Calculated properties

| compound | symmetry | functional | result | experiment |
|---|---|---|---|---|
| V3O7 | I4/mmm | r²SCAN | density 3.80 g/cm³; energy above the lowest-energy combination of other phases 5 meV/atom; cohesive energy 5.92 eV atom⁻¹; electronic DOS g(E_F) 0.11 per eV per atom | V3O7 (C2/c): density = 3.61 g/cm³ |
| Cs2HgSnS4 | P21/c | r2SCAN+rVV10 | density 4.51 g/cm³; cohesive energy 3.16 eV atom⁻¹ | - |
| Y2SeS2 | C2/c | r2SCAN+rVV10 | density 4.06 g/cm³; energy above the lowest-energy combination of other phases 35 meV/atom; cohesive energy 5.82 eV atom⁻¹ | - |
| LiRhCdSn | F-43m | r²SCAN | density 8.47 g/cm³; energy above the lowest-energy combination of other phases 6 meV/atom; cohesive energy 3.25 eV atom⁻¹; electronic DOS g(E_F) 0.37 per eV per atom | - |
| Ti6Ru7Be | R-3 | r²SCAN | density 8.54 g/cm³; energy above the lowest-energy combination of other phases 27 meV/atom; cohesive energy 6.17 eV atom⁻¹; electronic DOS g(E_F) 0.37 per eV per atom | - |
| Y26Ni4Co9PdSi13I25 | R3 | r²SCAN | density 5.13 g/cm³; energy above the lowest-energy combination of other phases 22 meV/atom; cohesive energy 4.54 eV atom⁻¹; electronic DOS g(E_F) 0.33 per eV per atom | - |
| NaMnW2O8 | P-1 | r²SCAN | density 6.84 g/cm³; energy above the lowest-energy combination of other phases -1 meV/atom; cohesive energy 5.87 eV atom⁻¹ | - |
| BaIr2P2 | P3221 | r2SCAN+rVV10 | density 10.00 g/cm³; energy above the lowest-energy combination of other phases 21 meV/atom; cohesive energy 5.88 eV atom⁻¹ | - |
| Ca4SnAs4 | P-421c | r2SCAN+rVV10 | density 3.89 g/cm³; energy above the lowest-energy combination of other phases 66 meV/atom; cohesive energy 3.82 eV atom⁻¹ | - |
| UPt7Hg2 | C2/m | r²SCAN | density 19.35 g/cm³; energy above the lowest-energy combination of other phases 39 meV/atom; cohesive energy 5.00 eV atom⁻¹; electronic DOS g(E_F) 0.43 per eV per atom | - |
| Cs2NaYBr6 | R-3m | r²SCAN | density 3.85 g/cm³; energy above the lowest-energy combination of other phases 10 meV/atom; cohesive energy 3.55 eV atom⁻¹ | Cs2NaYBr6 (Fm-3m): density = 3.9 g/cm³ (Ce-doped) |
| CaCu3O4 | Pm-3n | r2SCAN+U | density 5.71 g/cm³; energy above the lowest-energy combination of other phases -10 meV/atom | - |